Pd3P2S8 in P-3m1, #164, at 600 kelvin by r²SCAN+rVV10 -> ω at 50% κph accumulation (100 nm grains) 38 cm⁻¹, ω at 90% κph accumulation (100 nm grains) 216 cm⁻¹
SnGeO4 in I4_1md, #109, at 300 kelvin by r²SCAN -> phonon frequency below which 50% of the heat is carried 90 cm⁻¹, phonon frequency below which 90% of the heat is carried 232 cm⁻¹